Simulation summary

a bilayer of SnSSe (S-Sn-Se from the bottom) on GaSe in AbbA CbA stacking (sites lettered from the bottom, anions in capitals, strained to a common lattice) was studied in HSE06 on r2SCAN+rVV10 geometries (remark: not checked against measurements), where its calculated band gap equals 1.09 eV.
the surface reaction CO2_ads → CO_ads + O_ads on Ti5Si3(0001), Si/Ti termination was studied in optB88-vdW//rev-vdW-DF2 (remark: not checked against measurements; the program warned about an electronic state; an adsorbed atom has sunk below the surface), where its ΔE of reaction with adsorbates at infinite separation equals -3.14 eV.
Within r2SCAN+rVV10, a 5-atom Fe cluster on Si(111), with one CH3 on each top Si atom (lowest flat-lying form) (remark: may include a change of the surface itself; an atom lies within the surface; the lowest form lies wholly beneath the top layer; the flat form isn't level) is found to have a shortest Fe-Fe bond length in the cluster of 2.50 angstrom, a shortest interatomic distance to Si in the surface of 2.25 angstrom, a cluster-projected net spin moment, Hirshfeld scheme of 4.9 Bohr magnetons and an adhesion energy from a single-point free-cluster reference at the supported geometry (positive if bound) of 11.58 eV.
Interstitial N in B-Ta2O5 [C2/c] was studied in r2SCAN (remark: this charge state isn't settled), where its nitrogen Bader net charge at a total defect charge of +5 equals 0.93 e.
Within r2SCAN on r2SCAN+rVV10 geometries, a C atom (bonded to 3 H and C; one of 2 alike) of intact adsorbed HNEt2 on clean Ru(0001) (θ = 0.99 nm⁻²) is found to have a Q_Bader of C (ground state) of -0.02 e, a final-state Bader charge of C, including the core-hole charge of -1.11 e and a Bader electron gain ΔN of the adsorbate in response to core ionization (overestimates the transferred charge) of 0.38.
N at a vacancy of Al near Al on Hf's site in HfAl [Cmcm] was studied in r2SCAN (remark: not checked against measurements), where its formation energy relative to that of interstitial N next to a vacancy of Hf equals -0.44 eV.
Within r2SCAN+rVV10, a gain peak (mostly the scissor of NH2 bonded to Si) in the infrared difference spectrum (after less before, reacting groups only, field normal to the surface, 20 cm-1 line width) of the step N-H* + HfCl4 → N-HfCl3* + HCl on amorphous Si3N4 with 4.3 NH2/nm² and 4.3 NH/nm² (slab model with a cell area of 1.2 nm²) (remark: not checked against measurements; one small patch, and a learned potential made the glass; the product may have lower forms) is found to have an increase in infrared intensity per cell (equivalent single line of the same height) of 25 km/mol.
An H atom (of a hydroxyl; nearest O at 0.977 and 1.98 Å; its O has Ga at 2.02 Å (which has 5 O), In at 2.14 Å (4 O), In at 2.48 Å (6 O)) at interstitial H (charge -1; as a hydroxyl; nearest metals Ga at 2.5 Å, In at 2.5 Å, In at 2.9 Å, In at 2.9 Å and Ga at 2.9 Å) in indium gallium oxide (amorphous, 2 In per 1 Ga) was studied in LAK on r2SCAN geometries (remark: such values missed their lab check, which had only other elements; a learned potential made the glass; metals trap two of the electrons, and in HSE06 such forms are almost never as stable as charge +1; includes a lasting rearrangement of the glass), where its ²H quadrupole coupling constant C_Q equals 0.256 MHz and its quadrupolar asymmetry parameter η_Q equals 0.04.
Sb on P's site at the In core of the 30° Shockley partial in InP [F-43m] (Burgers vector 1/6⟨112⟩, line along ⟨110⟩, glide plane (111), core structure: glide set, with its core atoms paired along the line, one defect per 16.7 Å of line) was studied in r2SCAN, where its distance between Sb and its closest neighboring atom at the core, charge 0 equals 2.75 angstrom, its net atomic charge of Sb at the dislocation core from Löwdin population analysis, charge state 0 equals -0.03 e, its distance of the lowest-energy site from the dislocation core centre, charge state 0 equals 3.6 angstrom and its ΔV/V (Voronoi) of its most favorable site in the clean core (q = 0) equals 3.9 %.
Substitutional Si on the Y site (Si_Y) in cubic Y2O3 [Ia-3, #206] (Y site with 6 O ligands, mean bond length 2.28 Å, net spin moment 1 μB when the charge is 0 and 0 μB when it is -1, metastable geometry at charge 0) was studied in HISS (remark: it has rearranged away from the named sites; one charge is never the lowest (negative U); this method missed its lab check), where its ε(0/1-) − E_v equals 4.45 eV and its E_c − ε(0/1-) equals 1.97 eV.
Within r2SCAN ΔSCF on r2SCAN+rVV10 geometries, a Cl atom (bonded to 3 La of the surface) of reacted SiCl4 (split into Cl3Si (on La and O) and Cl (on La)) on clean hexagonal La2O3(0001) (θ = 0.83 nm⁻²) (remark: not checked against measurements; other products may be lower; a little less sure, as it converged slowly) is found to have a ΔBE(Cl 2p3/2) vs. Cl bonded to Si in SiCl4(g) of -4.41 eV and a final-state contribution to the Cl 2p3/2 core-level shift relative to Cl bonded to Si in gas-phase SiCl4 of -1.57 eV.
Os on Al's site in wurtzite AlN [P63mc] (net spin 1 μB at charge +2 and 0 μB at charge +1) was studied in HISS (remark: such barriers missed their lab check, and real ones can be far lower), where its Marcus activation energy for hole capture by the defect in charge state +1 equals 0.31 eV.